First-principles data

rutile (titanium(IV) oxide), (Al_Ti + H_i) complex, charge -1, spin 1/2, about C1 symmetry, nucleus: Ti with 6 O at 1.97 to 2.04 Å, with the most spin | DD-PBE0 on HSE06 geometries (remark: hardly checked against measurements for such a metal; the orbital term is left out, and may be large) | ⁴⁷Ti anisotropic hyperfine coupling b (A∥ = a + 2b): 10.7 MHz
Al(C2H5)2I on the Al/Cu-terminated η2-CuAl(001) surface, with a the longest and b the shortest cell axis | rev-vdW-DF2 | vibrational zero-point energy change accompanying adsorption: 0 eV | net atoms-in-molecules (AIM) charge of the adsorbate: -0.31 e | change in work function due to adsorption of one adsorbate per 1.23 nm²: -0.05 eV | highest harmonic vibrational frequency of the adsorbate: 3012 cm-1
breakup of surface-bound HCOOH into adsorbed HCO and OH fragments on the (110) face of molybdenum already carrying 1.7 C6H6 per square nanometer, surface cell area 1.75 nm² | rev-vdW-DF2 (remark: this method missed its lab check on clean surfaces' barriers) | transition-state energy relative to the adsorbed reactant: 0.15 eV | reverse activation barrier from the separately adsorbed products: 1.56 eV
H-terminated Ge(111) (one H per surface Ge atom), ordered monolayer of the alkene C14H28 (Ge-H* + R-CH=CH2 → Ge-CH2CH2R*, R = dodecyl), surface density 4.81 molecules per nm², 2 in each cell | rev-vdW-DF2 (remark: this kind of calculation missed its lab check; such changes were mostly too negative) | work function shift ΔΦ on coating (vacuum-level step, excluding band bending): -0.88 eV
gaseous RhOBr2, name: dibromooxorhodium | binary-encounter-Bethe (BEB) theory on G0W0 levels//ωB97X-D3(BJ) (remark: not checked against measurements) | electron-impact ionization rate constant (Maxwellian EEDF, Te = 2 eV): 3.9e-16 m³/s | electron-impact ionization rate constant (Maxwellian EEDF, Te = 3 eV): 3.4e-15 m³/s | electron-impact ionization rate constant (Maxwellian EEDF, Te = 5 eV): 2.2e-14 m³/s | electron-impact ionization rate constant (Maxwellian EEDF, Te = 10 eV): 1.1e-13 m³/s
4H-carborundum, (Mg_Si + N_C) complex, 4H polytype, charge -1, on the Si site with 4 C at 1.88 to 1.89 Å and the C site with 4 Si at 1.88 to 1.90 Å, atom: Mg with 3 C at 2.07 to 2.09 Å and 1 N at 2.09 Å, part of the defect | HSE06 ΔSCF on r²SCAN geometries (remark: such values missed their lab check, which had only other elements; the frozen core may make Mg's shifts 10 to 20% too large) | Mg 2p core-level binding energy shift relative to substitutional Mg on the Si site in charge state -2: 1.00 eV
the gas-phase reaction RuH2(PF3)4 → RuH(PF3)4 + H | a collision-limit estimate on ωB97M(2)//PBE0-D3(BJ) (remark: not checked against measurements) | log10 k∞ (s⁻¹), upper bound, 200 °C: -19.1 | log10 k∞ (s⁻¹), upper bound, 300 °C: -12.8 | log10 k∞ (s⁻¹), upper bound, 400 °C: -8.3
Hf0.75Zr0.25O2:Ga (Pca2₁, 12.5% cation-site substitution, 3.12% of O sites vacant for charge balance), σ = 0, Hf21Zr7Ga4O62 SQS (one configuration), homogeneous P reversal through P4_2/nmc | HSE06 on r²SCAN+rVV10 geometries (remark: not checked against measurements; the tetragonal structure is distorted; the reversed state isn't stable) | ΔE‡ to reach the t phase: 19.2 meV per formula unit
reaction AlH3(N(CH3)3)* → AlH3* + N(CH3)3* on Al/Ni-terminated NiAl(110) precovered with 2.1 PF3 per nm², surface cell area 0.94 nm² | r²SCAN+rVV10//rev-vdW-DF2 (remark: the same calculation in rev-vdW-DF2 missed its lab check on clean surfaces' barriers; only an estimate, as no saddle converged) | transition-state energy relative to the adsorbed reactant: 0.94 eV | Ea,app (from the gas-phase reactant): -1.55 eV
wet chemical oxidation of the Si-Si bond in silicon (cluster model Si(OH)3-SiH2SiH3) by aqueous HO2⁻, 3 additional explicit water molecules, 1 M etchant, stepwise oxidation | ωB97M-V/SMD//B3LYP-D4 (remark: this method missed its lab check) | free energy of activation ΔG_act (25 °C, max. rise from reactants or any prior minimum): 39.2 kJ mol⁻¹ | log10(k_Eyring/s⁻¹) per bond at 25 °C with 1 mol/L etchant: 5.9 | per-bond log_10(k_TST/L mol⁻¹ s⁻¹) at 25 °C in the dilute limit: 9.1
H_O in a-InAlO (In:Al = 2:1) | DFT-r2SCAN (remark: a learned potential made the glass; not checked against measurements) | σ_sites of the minimum single-hop barrier for H moving from a metal to a hydroxyl, q = +1: 0.20 eV
gaseous tBuF, name: tert-butyl fluoride | binary-encounter-Bethe (BEB) theory on G0W0 levels//ωB97X-D3(BJ) (remark: not checked against measurements) | electron-impact ionization rate constant (Maxwellian EEDF, Te = 2 eV): 1e-16 m³/s | electron-impact ionization rate constant (Maxwellian EEDF, Te = 3 eV): 1.2e-15 m³/s | electron-impact ionization rate constant (Maxwellian EEDF, Te = 5 eV): 1.1e-14 m³/s | electron-impact ionization rate constant (Maxwellian EEDF, Te = 10 eV): 7e-14 m³/s